Calculated properties

We ran ωB97M-V//ωB97X-D3(BJ) on the reactant complex of the gas-phase ligand exchange NbBr5 + Al(N(CH3)2)3 → Nb(N(CH3)2)Br4 + Al(N(CH3)2)2Br (2S+1 = 1) (remark: not checked against measurements) and found that its 298 K enthalpy referenced to the isolated reactants is -37.6 kJ mol⁻¹.
We ran PBE0-D3(BJ)//ωB97X-D3(BJ) on the product complex of the gas-phase silylation YCp3 + SiH4 → Y(SiH3)Cp2 + CpH (2S+1 = 1) (remark: not checked against measurements) and found that its 298 K enthalpy referenced to the isolated reactants is 88.9 kJ mol⁻¹.
We ran PW6B95-D3(BJ)//ωB97X-D3(BJ) on the reactant complex of the gas-phase abstraction Ti(CH3)2Cp2 + Cl → Ti(CH2)(CH3)Cp2 + HCl (spin doublet) (remark: not checked against measurements) and found that its 298 K enthalpy referenced to the isolated reactants is -66.1 kJ mol⁻¹.
We ran r²SCAN-D4//ωB97X-D3(BJ) on the reactant complex of the gas-phase abstraction Cu(iPr-amd) + NH2 → Cu(CH3CH(CH3)NC(CH2)NCH(CH3)CH3) + NH3 (doublet; iPr-amd: N,N'-diisopropylacetamidinate) (remark: not checked against measurements) and found that its 298 K enthalpy referenced to the isolated reactants is -271.2 kJ mol⁻¹.
When the reactant complex of the gas-phase insertion SiCl(CH3)3 + SiHCl → CH3SiHClSiCl(CH3)CH3 (singlet) is calculated with PBE0-D3(BJ)//ωB97X-D3(BJ) (remark: not checked against measurements), the 298 K enthalpy referenced to the isolated reactants is -42.7 kJ mol⁻¹.
When the gas-phase product complex Ta(N(CH3)2)4(SiHCl2)·HN(CH3)2 from the silylation Ta(N(CH3)2)5 + SiH2Cl2 (2S+1 = 1) is calculated with ωB97M-V//ωB97X-D3(BJ) (remark: not checked against measurements), the 298 K enthalpy referenced to the isolated reactants is -15.8 kJ mol⁻¹.
When the reactant complex of the gas-phase protolysis ScCp2Cl + CH3OH → Sc(CH3O)CpCl + CpH (2S+1 = 1) is calculated with ωB97M-V//ωB97X-D3(BJ) (remark: not checked against measurements), the 298 K enthalpy referenced to the isolated reactants is -80.7 kJ mol⁻¹.
When the pre-reactive complex for the protonolysis reaction In(CH3)3 + H2O2 → In(CH3)2(OOH) + CH4 in the gas phase (2S+1 = 1) is calculated with PW6B95-D3(BJ)//ωB97X-D3(BJ) (remark: not checked against measurements), the 298 K enthalpy referenced to the isolated reactants is -31.8 kJ mol⁻¹.
When the InH3···AlH2F product complex formed by gas-phase ligand exchange between InH2F and AlH3 (2S+1 = 1) is calculated with PW6B95-D3(BJ)//ωB97X-D3(BJ) (remark: not checked against measurements), the 298 K enthalpy referenced to the isolated reactants is -216.6 kJ mol⁻¹.
We ran PW6B95-D3(BJ)//ωB97X-D3(BJ) on the prereaction complex for the insertion IrCl3(g) + SiF2(g) → Ir(SiClF2)Cl2(g) (in the S = 1 spin state) (remark: not checked against measurements; strong spin-orbit coupling is left out) and found that its 298 K enthalpy referenced to the isolated reactants is -183.7 kJ mol⁻¹.
We ran PW6B95-D3(BJ)//ωB97X-D3(BJ) on the reactant complex of the gas-phase ligand exchange TaF5 + SiCl(CH3)3 → TaClF4 + SiF(CH3)3 (singlet) (remark: not checked against measurements) and found that its 298 K enthalpy referenced to the isolated reactants is -51.3 kJ mol⁻¹.
When the reactant complex of the gas-phase oxidative addition Rh(EtCp) + HBr → RhH(EtCp)Br (triplet) is calculated with r²SCAN-D4//ωB97X-D3(BJ) (remark: not checked against measurements), the 298 K enthalpy referenced to the isolated reactants is -77.4 kJ mol⁻¹.
We ran r²SCAN-D4//ωB97X-D3(BJ) on the Ga(CH3)2F···Al(CH3)2F product complex formed by gas-phase ligand exchange between Ga(CH3)F2 and Al(CH3)3 (2S+1 = 1) (remark: not checked against measurements) and found that its 298 K enthalpy referenced to the isolated reactants is -284.0 kJ mol⁻¹.
When the product complex of the gas-phase protolysis MoO2(acac)2 + HCl → MoO2(acac)Cl + Hacac (singlet; Hacac: acetylacetone (enol), acac: acetylacetonate) is calculated with PW6B95-D3(BJ)//ωB97X-D3(BJ) (remark: not checked against measurements), the 298 K enthalpy referenced to the isolated reactants is -47.0 kJ mol⁻¹.
We ran ωB97M-V//ωB97X-D3(BJ) on the product complex of the gas-phase reaction MoO2(acac)2 + SiH(NH2)3 → MoH(O)2(acac) + Si(NH2)3(OC(CH3)(CHC(O)(CH3))) (singlet; second reactant: a molecular model of a hydride on nitride; surface modeled: silicon nitride; acac: acetylacetonate) (remark: not checked against measurements) and found that its 298 K enthalpy referenced to the isolated reactants is -47.7 kJ mol⁻¹.
We ran ωB97M-V//ωB97X-D3(BJ) on the reactant complex of the gas-phase ligand exchange SiH2ClCH3 + Al(CH3)3 → SiH2(CH3)2 + Al(CH3)2Cl (singlet) (remark: not checked against measurements) and found that its 298 K enthalpy referenced to the isolated reactants is -30.4 kJ mol⁻¹.
When the reactant complex of the gas-phase ligand exchange GaF3 + GeH4 → GaHF2 + GeH3F (singlet) is calculated with PBE0-D3(BJ)//ωB97X-D3(BJ) (remark: not checked against measurements), the 298 K enthalpy referenced to the isolated reactants is -33.6 kJ mol⁻¹.
When the reactant complex of the gas-phase protolysis Rh(hfac)(CO)2 + (CH3)2NNH2 → Rh(CH3N(CH3)NH)(CO)2 + Hhfac (singlet; Hhfac: hexafluoroacetylacetone (enol), hfac: hexafluoroacetylacetonate) is calculated with PBE0-D3(BJ)//ωB97X-D3(BJ) (remark: not checked against measurements), the 298 K enthalpy referenced to the isolated reactants is -29.4 kJ mol⁻¹.
We ran PBE0-D3(BJ)//ωB97X-D3(BJ) on the reactant complex (RC) for the abstraction MoI4(g) + SiCl3(g) → MoI3(g) + SiCl3I(g) (quartet spin state) (remark: not checked against measurements) and found that its 298 K enthalpy referenced to the isolated reactants is -69.9 kJ mol⁻¹.
We ran ωB97M-V//ωB97X-D3(BJ) on an intermediate of the gas-phase reaction Ru(C2H5)Cp(CO)2 + Si(O)(OSiH3)2 → Ru(OSi(OSiH3)2(CH2CH3))Cp(CO)2 (singlet, in which the incoming O or N is bound to a CO's carbon; second reactant: a molecular model of a silanone, which is an Si=O; surface modeled: silica) (remark: not checked against measurements) and found that its 298 K enthalpy referenced to the isolated reactants is -124.7 kJ mol⁻¹.
When the product complex of the gas-phase ligand exchange MoBr4 + AlI3 → MoBr3I + AlBrI2 (triplet) is calculated with PW6B95-D3(BJ)//ωB97X-D3(BJ) (remark: not checked against measurements), the 298 K enthalpy referenced to the isolated reactants is -90.6 kJ mol⁻¹.
When the reactant complex of the gas-phase protolysis Co(acac)2 + CH3CH(CH3)OH → Co(CH3CH(CH3)O)(acac) + Hacac (quartet; Hacac: acetylacetone (enol), acac: acetylacetonate) is calculated with ωB97M-V//ωB97X-D3(BJ) (remark: not checked against measurements), the 298 K enthalpy referenced to the isolated reactants is -36.1 kJ mol⁻¹.
When a reaction intermediate of IrCl3 + AlI3 → IrCl2I + AlClI2 (ligand exchange, gas phase) (spin multiplicity 3, containing both old and new bonds) is calculated with PW6B95-D3(BJ)//ωB97X-D3(BJ) (remark: not checked against measurements; strong spin-orbit coupling is left out), the 298 K enthalpy referenced to the isolated reactants is -199.5 kJ mol⁻¹.
We ran PBE0-D3(BJ)//ωB97X-D3(BJ) on the pre-reactive complex for the protonolysis reaction RhF6 + CH3OH → Rh(CH3O)F5 + HF in the gas phase (quartet spin state) (remark: not checked against measurements) and found that its 298 K enthalpy referenced to the isolated reactants is -123.7 kJ mol⁻¹.